Simulation summary

- ordered Hf0.5Zr0.5O2 in Pc, tungsten incorporated on the hafnium sublattice, polar orthorhombic phase, Hf and Zr in alternate (001) planes, charge 0, spin 1, about C1 symmetry, nucleus: W with 7 O at 2.03 to 2.26 Å, part of the defect and with the most spin: DD-PBE0 on HSE06 geometries (remark: transition-metal guests' couplings missed their lab check; the orbital term is left out, and may be large; the isotropic part lacks core polarization) dipolar hyperfine constant T(¹⁸³W) (A∥ = A_iso + 2T) 9.05 MHz
- indium gallium zinc oxide in P2/m, tungsten incorporated on the indium sublattice complexed with a zinc-on-gallium antisite, Ga and Zn ordered in rows, charge +1, spin 1/2, on the In site with 6 O at a mean 2.19 Å, about C1 symmetry, nucleus: W with 6 O at 1.87 to 2.07 Å, part of the defect and with the most spin: PBEsol on HSE06 geometries (remark: transition-metal guests' couplings missed their lab check; the orbital term is left out, and may be large; the isotropic part lacks core polarization) dipolar hyperfine constant T(¹⁸³W) (A∥ = A_iso + 2T) -30.0 MHz